Zr4RhGa in I422 / r2SCAN / mean Bader charge (Zr): 0.81 e / mean Bader charge (Rh): -1.83 e / mean Bader charge (Ga): -1.41 e
MgZnMnF6 in P-31c / r2SCAN+U / mean Bader charge (Mg): 1.79 e / mean Bader charge (Zn): 1.51 e / mean Bader charge (Mn): 1.68 e / mean Bader charge (F): -0.83 e
TbMoB4 in Pbam / r2SCAN / mean Bader charge (Tb): 1.66 e / mean Bader charge (Mo): 0.75 e / mean Bader charge (B): -0.60 e
SrMgPt in P-62m / r2SCAN / mean Bader charge (Sr): 1.30 e / mean Bader charge (Mg): 1.34 e / mean Bader charge (Pt): -2.64 e
Sc6CP2S3 in C2/m / r2SCAN / mean Bader charge (Sc): 1.71 e / mean Bader charge (C): -2.24 e / mean Bader charge (P): -1.82 e / mean Bader charge (S): -1.46 e
CsUNb2O8 in P-3m1 / r2SCAN+U / mean Bader charge (Cs): 0.91 e / mean Bader charge (U): 2.97 e / mean Bader charge (Nb): 2.70 e / mean Bader charge (O): -1.16 e
MgAu2Al3 in Pmc21 / r2SCAN / mean Bader charge (Mg): 1.61 e / mean Bader charge (Au): -3.16 e / mean Bader charge (Al): 1.57 e
Ca2NiMnO6 in P312 / r2SCAN+U / mean Bader charge (Ca): 1.63 e / mean Bader charge (Ni): 1.49 e / mean Bader charge (Mn): 1.96 e / mean Bader charge (O): -1.12 e